DFT results

[r2SCAN+rVV10] AuBr3Rb4 in Cmmm: electron effective mass m* = 0.85 m₀
[DFT-r2SCAN] Mg4Rh5Ti in P4/mmm: distance between the nearest titanium and rhodium atoms = 2.62 Å, distance between the nearest magnesium and rhodium atoms = 2.64 Å
[DFT-r2SCAN] CsK2PdF5 in P4/mbm: number of 5p electrons per cesium atom in filled states = 5.9, mean energy of the filled cesium 5p states measured from the valence band edge = -6.16 eV, number of 3p electrons per potassium atom in filled states = 6.0, mean energy of the filled potassium 3p states measured from the valence band edge = -10.96 eV, number of 4d electrons per palladium atom in filled states = 8.4, mean energy of the filled palladium 4d states measured from the valence band edge = -1.12 eV
[r2SCAN+rVV10] BaCuSScTe2 in Cmcm: Pugh's ductility index (B/G) = 1.64, P-wave velocity VP = 4.14 km s⁻¹, transverse speed of sound = 2.40 km s⁻¹, mean acoustic wave velocity = 2.66 km s⁻¹, Debye temperature (ΘD) = 268 K, κph,min = 0.57 W/mK
[r2SCAN+rVV10] AtSe in P-1: electron effective mass along an axis tilted 7 degrees from [10−1] = 0.13 m₀, electron effective mass along an axis tilted 29 degrees from [101] = 0.88 m₀, electron effective mass at 3° from the normal to the ac plane = 8.0 m₀
[DFT-r2SCAN] AgAu5 in P-62m: absorption cross section per unit volume of a small sphere in water from 400 to 700 nm = 32 μm²/μm³, absorption cross section per unit volume of a small sphere in water from 700 to 1350 nm = 0.98 μm²/μm³
[DFT-r2SCAN] Ag2Cr3S8Ta in Pmna: mean Bader basin volume V_Bader of Ag = 20.8 Å3, mean Bader basin volume V_Bader of Cr = 10.0 Å3, mean Bader basin volume V_Bader of Ta = 12.0 Å3, mean Bader basin volume V_Bader of S = 23.3 Å3
[DFT-r2SCAN] Cu2CdGeS4 in I-42m: DOS effective mass md* of the conduction band = 0.15 m₀, effective conduction band density of states (300 K) = 1.4e+18 per cm³, energy difference between the first and second conduction bands = 1.40 eV, hole effective mass = 0.88 m₀, DOS effective mass m*_DOS (holes) = 2.2 m₀, Nv at 300 K = 8.1e+19 per cm³